- monoclinic ordered GeSe0.5Te0.5 [No. 8], biaxially strained by +2% in the (010) plane: PBEsol (remark: doubtful: the gap is so narrow that the bands may be inverted) directionally averaged hole effective mass (harmonic mean) 0.096 m₀
- triclinic ordered Ta0.25Nb0.75P [No. 1], ordered P1 structure with 44% unlike-atom pairs: PBE calculated density 7.596 g/cm³, average nearest-neighbor distance ⟨d_NN⟩ 2.538 Å, a-axis lattice constant 6.183 Å, b-axis length 6.683 Å, cell length c 7.471 Å
- SnSi3Ge4 [Cm], +0.8% biaxial strain in the (001) plane: r²SCAN volume per atom 23 Å^3/atom
- tetragonal SnPbSi2Ge4 [No. 82], biaxially strained by +1% in the (001) plane: PBEsol E(ε) − E(0) 1.342 meV atom⁻¹, mean in-plane normal stress in the tension-positive convention 0.914 GPa
- orthorhombic Cd3TeS2 [No. 36], uniaxial strain ε = +2.4% along [100]: Stillinger-Weber (force field) E(ε) − E(0) 3.979 meV atom⁻¹, uniaxial stress (+ tensile, − compressive) 1.910 GPa
- pyrochlore lanthanum zirconate: PBEsol average electron effective mass 0.97 m₀
- trigonal ordered In0.75Ga0.25Se [No. 156], biaxially strained by -1% in the (0001) plane: PBE+D3(BJ) a-axis lattice constant 3.915 Å, cell length c 16.65 Å, calculated density 5.486 g/cm³, average nearest-neighbor distance ⟨d_NN⟩ 2.603 Å, shortest bond length from In to its first coordination sphere 2.616 Å, maximum first-shell In–neighbour separation r_max 2.776 Å
- tetragonal ScTaO4 (scandium tantalate) [No. 119]: PET-OMat-S (machine-learned potential) volume per atom 13 Å^3/atom